Computed values

| compound | system | functional | remark | result |
|---|---|---|---|---|
| CH3-functionalized α-cristobalite SiO2(101) with 4.9 Si–CH3 sites/nm² | C atom (in C4F6; bonded to F and 2 C, and to Si of the surface) of reacted hexafluorobutadiene (turned into C5H3F6 (with CH3 from the slab, on Si)), coverage 0.61 per nm² | PBEsol ΔSCF on r2SCAN+rVV10 geometries | its lab check passed, but had no case like this; other products may be lower | core-level C 1s binding energy (from the vacuum level of the adsorbate-free surface, calibrated to one measured line) 292.33 eV |
| bare Ru(0001) surface | C atom (in C4H11OSi; bonded to 3 H and C) of reacted SiMe3(OEt) (split into C4H11OSi (on Ru) and CH3 (on Ru)), coverage 0.99 per nm² | RPBE ΔSCF on r2SCAN+rVV10 geometries | its lab check passed, but had no case like this; other products may be lower; the hole is probably overscreened in this small cell; a charge-transfer final state, so the main line may lie higher | core-level C 1s binding energy (from the Fermi level, calibrated to one measured line) 284.91 eV |